Computed values

LAK on r2SCAN geometries predicts that a Zn atom (with a share of the trapped electrons; neighbours O at 1.95, 2.02 and 2.12 Å; nearest metal Zn at 2.48 Å; 1.62 Å from the defect) at an O vacancy (charge 0; the missing O was bonded to 4 Zn; nearest metals Zn at 1.6 Å, Zn at 1.8 Å, Zn at 1.9 Å, Zn at 2.1 Å and Zn at 3.5 Å) in non-crystalline In-Zn oxide of metal composition In:Zn = 1:3 (remark: such values missed their lab check; a learned potential made the glass) has a ⁶⁷Zn quadrupole coupling constant (C_Q) of 21.9 MHz and a quadrupolar asymmetry parameter η$_{Q}$ of 0.54. transition-state theory with Eckart tunneling on PBE0-D3(BJ)//ωB97X-D3(BJ) gives the gas-phase protolysis MoHCp2I + HI → MoCp2I2 + H2 (remark: the same calculation in ωB97M-V missed its lab check on rates) a log10 of the bimolecular rate constant in cm³/(molecule·s) at 100 °C (high-pressure limit) of -26.7, a log10 of the bimolecular rate constant in cm³/(molecule·s) at 200 °C (high-pressure limit) of -23.8, a log10 of the bimolecular rate constant in cm³/(molecule·s) at 300 °C (high-pressure limit) of -21.8 and a log10 of the bimolecular rate constant in cm³/(molecule·s) at 400 °C (high-pressure limit) of -20.5. DFT (r2SCAN) gives $\mathrm{Ir_{C}}$ in C1 Zr1 (#225) (remark: not checked against measurements) a solution energy of Ir relative to bulk Ir and diamond of 4.88 eV. PBEsol ΔSCF on r2SCAN+rVV10 geometries gives a Si atom (in C4H13N2Si; bonded to H and 2 N, and to O of the surface) of the adsorbed product of the step O-H* + SiH(NMe2)3 → O-SiH(NMe2)2* + HNMe2 on hydroxylated wurtzite ZnO(10-10) with 3.0 terminal OH, 3.0 bridging OH and 3.0 H$_{2}$O per nm² (at a coverage of 0.75/nm²) (remark: its lab check passed, but had no case like this; the product may have lower forms) a Si 2p3/2 binding energy (referenced to the vacuum level of the adsorbate-free surface, calibrated to one measured line) of 105.56 eV. HSE06 ΔSCF predicts that an O atom (bonded to 1 Ga at 1.85 Å and 2 Al at 1.85 to 1.89 Å; 2.9 Å from the defect's centre; 0.9 Å into the amorphous Al2O3 from the interface at the Ga face (0001) of Al0.25Ga0.75N) at an N vacancy with added F (charge +2; 1.4 Å into the Al0.25Ga0.75N from the interface at the Ga face (0001) of Al0.25Ga0.75N) in a stack of Al$_{2}$O$_{3}$ layer on the (0001) surface of Al$_{0.25}$Ga$_{0.75}$N (remark: atoms' shifts narrowly missed their lab check; one small model of the interface; the glass has partly ordered) has an E$_{B}$(O 1s, with defect) − E$_{B}$(O 1s, same atom without defect) of 1.19 eV. hybrid DFT (HSE06) predicts that $\mathrm{Pt_{i}}$ in sapphire (Al$_{2}$O$_{3}$) (total spin moment of 1 μB in the -1 charge state and 0 μB in the -2 charge state, with a metastable structure in the -1 charge state) (remark: one charge is never the lowest (negative U)) has a configuration-coordinate difference ΔQ between the q = -1 and q = -2 equilibrium geometries of 5.66 amu^½ Å and a maximum atomic displacement between charge states -1 and -2 of 0.76 Å. binary-encounter-Bethe (BEB) theory on G0W0 levels//ωB97X-D3(BJ) gives gaseous Al(GeH3)Cl2 (name: dichloro(germyl)aluminium) (remark: this method missed its lab check) a peak electron-impact TICS of 14.4 Å². optB88-vdW//rev-vdW-DF2 predicts that the reaction Ru(tmm)(CO)3* + O* → Ru(CH2C(CH)CH2)(CO)3* + OH* on Ru(10-15) precovered with 8.9 O per nm² (1.69 nm² cell, tmm: trimethylenemethane) (remark: the same calculation in rev-vdW-DF2 missed its lab check on clean surfaces' barriers; the layer rearranges into a higher form than its reference, and a lower one may exist; an adsorbed state may be short-lived; the layer rearranges into a lower form than its reference; the layer has a lower arrangement that the search missed; the barrier may be far too high, as the path may not begin at the reactant's lowest pose; the search may have missed a lower arrangement of the layer) has an activation energy relative to the separately adsorbed reactants of 1.71 eV.